Q: What does PET-OMat-S (machine-learned potential) give for Ta$_2$NbGe$_4$Si$_2$(001) in C222, No. 21 (13.4-Å-thick slab)?
A: The surface energy is 1.4 J m-2.

Q: What does PET-OMat-S (machine-learned potential) give for HfTi$_3$(100) in Imm2, No. 44 (4.5-Å-thick slab)?
A: The surface energy is 1.7 J m-2.

Q: What does PET-MAD-S 1.6 (machine-learned potential) give for CuPt-ordered InGaSb$_2$(11-20) in R3m, No. 160 (6.6-Å-thick slab)?
A: The surface energy is 0.5 J m-2.

Task: estimate the DFT-PBEsol result for the (110) surface of LiBeIrCu in F-43m (3.9 Å film).
Answer: surface energy 1.4 J m-2

Task: estimate the DFT-r2SCAN result for the (11-20) face of Mo$_2$N (dimolybdenum nitride) in R-3m, No. 166 (5.8-Å-thick slab) (remark: doubtful: it includes the strain energy of another functional's geometry).
Answer: surface energy 2.8 J m-2

Q: What does DFT-r2SCAN give for CuZnSe$_2$(11-20) in R3m, No. 160 (7.8-Å-thick slab) (remark: doubtful: it includes the strain energy of another functional's geometry)?
A: The surface energy is 0.5 J m-2.

Q: What does DFT-PBE give for the (10-10) surface of AuCuGe2 in P-3m1 (10.3 Å film)?
A: The surface energy is 0.6 J m-2.

Q: What does DFT-PBEsol give for epsilon-indium sulfide(10-11) (8.2-Å-thick slab) (remark: doubtful: it includes the strain energy of another functional's geometry)?
A: The surface energy is 0.2 J m-2.

Task: estimate the PBE+D3(BJ) result for the (111) surface of Ag in Fm-3m (11.7 Å film).
Answer: surface energy 1.3 J m-2
Experimentally, Ag (Fm-3m) has a mean surface energy of 1.14 J/m².

Q: What does DFT-PBE give for B20 manganese monosilicide(001) in P2$_1$3, No. 198 (6.8-Å-thick slab)?
A: The surface energy is 2.1 J m-2.

Q: What does DFT (LDA) give for the (11-20) surface of Li5TlIn in R3m (11.4 Å film)?
A: The surface energy is 0.8 J m-2.

Q: What does DFT-PBE give for TiNbSi$_4$(010) in Amm2, No. 38 (5.3-Å-thick slab)?
A: The surface energy is 1.9 J m-2.

Task: estimate the SevenNet-0 (machine-learned potential) result for cubic zirconium nitride(001) (13.7-Å-thick slab).
Answer: surface energy 1.1 J m-2

Task: estimate the DFT-PBEsol result for TaMoN$_2$(10-10) in P-3m1, No. 164 (5.0-Å-thick slab).
Answer: surface energy 2.2 J m-2

Q: What does DFT-PBEsol give for the (001) surface of rutile VO2 in P42/mnm (5.6 Å film)?
A: The surface energy is 1.2 J m-2.

Q: What does DFT-PBE give for delta′-dititanium nitride(001) (6.7-Å-thick slab)?
A: The surface energy is 1.9 J m-2.